When Sc4ZrRu5 (P4/mmm) is calculated with MS1, the density of states within about 0.2 eV of the Fermi level is 0.636 states/eV per atom. When a (10-10)-oriented surface of Cu5Si (P-62m) (15.2 Å film) is calculated with HSE12s, the density of states within about 0.2 eV of the Fermi level is 0.239 states/eV per atom. We ran HSE06 hybrid DFT on a (110)-oriented slab of TiAuZn2 (about 9 Å thick, with Ag for the outermost Zn) and found that its density of states within about 0.2 eV of the Fermi level is 0.301 states/eV per atom, its spin polarisation near the Fermi level is -25.21 % and its largest spin moment on one atom is 1.119 μB. When La2Au2Al (P4/mbm) is calculated with HSE06 hybrid DFT, the density of states within about 0.2 eV of the Fermi level is 0.581 states/eV per atom. When Fe3Co2Pt4Ni (Pmm2) is calculated with DFT (PBEsol), the density of states within about 0.2 eV of the Fermi level is 0.893 states/eV per atom, the spin polarisation near the Fermi level is -53.03 %, the shear modulus (Hill average) is 108.7 GPa, the Young's modulus (Hill average) is 282.3 GPa, the largest spin moment on one atom is 2.905 μB and the Poisson's ratio (Hill average) is 0.299. We ran r2SCAN+D3(BJ)-ATM on a (110)-oriented surface of CaScHf2N4 (Imma) (6.9 Å film) and found that its density of states within about 0.2 eV of the Fermi level is 0.218 states/eV per atom. We ran HSEsol on the (0001) surface of VSn2 (P6422) (4.9 Å film) and found that its density of states within about 0.2 eV of the Fermi level is 0.460 states/eV per atom, its spin polarisation near the Fermi level is -7.10 % and its largest spin moment on one atom is 3.026 μB. We ran v2-sregTM on SrZrPI (R3m) and found that its density of states within about 0.2 eV of the Fermi level is 0.415 states/eV per atom and its mean Fermi velocity is 1.590 10⁵ m/s. We ran DFT (PBEsol) on the (110) surface of MgLaCuZn (F-43m) (7.3 Å film) and found that its density of states within about 0.2 eV of the Fermi level is 0.864 states/eV per atom. When the (001) surface of Sc2Zr2N3 (C2/m) (16.3 Å film) is calculated with r2SCAN+SOC, the density of states within about 0.2 eV of the Fermi level is 0.481 states/eV per atom. We ran vdW-DF-cx on the (110) surface of RhNiCuZn (F-43m) (10.2 Å film) (remark: doubtful: the cells may be in different spin or electronic states, so their differences needn't come from the stated change) and found that its density of states within about 0.2 eV of the Fermi level is 1.374 states/eV per atom. When a (001)-oriented surface of Ta2Al (I4_1/amd) (6.5 Å film) is calculated with v2-sregTM, the density of states within about 0.2 eV of the Fermi level is 0.765 states/eV per atom. When a (001)-oriented surface of ordered Hf0.8Ti0.2N (I4/m) (8.9 Å film) is calculated with HSE06 hybrid DFT, the density of states within about 0.2 eV of the Fermi level is 0.284 states/eV per atom. When a (110)-oriented surface of Zr2Ti2CrN5 (I4mm) (8.7 Å film) is calculated with AM05 (remark: not the ground state), the density of states within about 0.2 eV of the Fermi level is 0.339 states/eV per atom, the spin polarisation near the Fermi level is -9.88 % and the largest spin moment on one atom is 3.202 μB. We ran DFT (PBEsol) on the (001) surface of Nb4O5 (P42/nmc) (4.8 Å film) and found that its density of states within about 0.2 eV of the Fermi level is 0.543 states/eV per atom. We ran HSE06 hybrid DFT on a (11-20) film of BaAgSi (about 11 Å thick (on the ordered crystal's own axes)) and found that its density of states within about 0.2 eV of the Fermi level is 0.665 states/eV per atom. We ran HSE06 hybrid DFT on the (11-20) surface of YGaGe (P3m1) (4.1 Å film) and found that its density of states within about 0.2 eV of the Fermi level is 0.414 states/eV per atom. We ran r2SCAN+SOC on a (100)-oriented surface of Hf3NbCN2 (Imm2) (11.1 Å film) and found that its density of states within about 0.2 eV of the Fermi level is 0.473 states/eV per atom. When a (010)-oriented surface of Ti4TaMn (C2/m) (8.9 Å film) is calculated with optPBE-vdW, the density of states within about 0.2 eV of the Fermi level is 1.276 states/eV per atom. We ran r2SCAN+D3(BJ) on a two-dimensional structure of TaNi2S3 (P2_1/m) (1 layer) and found that its density of states within about 0.2 eV of the Fermi level is 0.740 states/eV per atom. When a (001)-oriented surface of Ti5NbAl6 (Immm) (11.9 Å film) is calculated with HSE06 hybrid DFT, the density of states within about 0.2 eV of the Fermi level is 0.513 states/eV per atom. When a (010)-oriented surface of FePt3Ga (C2/c) (7.2 Å film) is calculated with HSEsol (remark: doubtful), the density of states within about 0.2 eV of the Fermi level is 0.353 states/eV per atom and the spin polarisation near the Fermi level is -27.79 %. When SrPd2Au4 (I4/mmm) is calculated with r2SCAN meta-GGA, the density of states within about 0.2 eV of the Fermi level is 0.328 states/eV per atom. We ran DFT (PBEsol) on a (001)-oriented surface of Mg2Ir3Zn6 (C2/m) (9.5 Å film) and found that its density of states within about 0.2 eV of the Fermi level is 0.381 states/eV per atom. When Sc5PtAu4 (P4/mmm) is calculated with r2SCAN meta-GGA, the density of states within about 0.2 eV of the Fermi level is 0.601 states/eV per atom. When a (001)-oriented surface of Hf2ZrCN2 (Immm) (9.7 Å film) is calculated with DFT (PBEsol), the density of states within about 0.2 eV of the Fermi level is 0.457 states/eV per atom. When the (100) surface of SrCa2Ga2 (I4/mmm) (14.5 Å film) is calculated with SCAN+rVV10, the density of states within about 0.2 eV of the Fermi level is 0.778 states/eV per atom. When a (101)-oriented surface of La5Cu4Zn (P4/mmm) (10.6 Å film) is calculated with DFT (PBEsol), the density of states within about 0.2 eV of the Fermi level is 0.975 states/eV per atom. We ran mBEEF on a (100)-oriented surface of Mg3La2Pd2 (C2/m) (14.4 Å film) and found that its density of states within about 0.2 eV of the Fermi level is 0.686 states/eV per atom. When TiNbSb (I4mm) is calculated with DFT-LDA, the density of states within about 0.2 eV of the Fermi level is 0.646 states/eV per atom and the mean Fermi velocity is 3.542 10⁵ m/s. We ran vdW-DF-C09 on the (100) surface of LuB2C (Pbam) (13.3 Å film) and found that its density of states within about 0.2 eV of the Fermi level is 0.203 states/eV per atom. When a (100)-oriented surface of BaMgAu2Zn (I-4m2) (6.5 Å film) is calculated with DFT (PBEsol), the density of states within about 0.2 eV of the Fermi level is 0.458 states/eV per atom.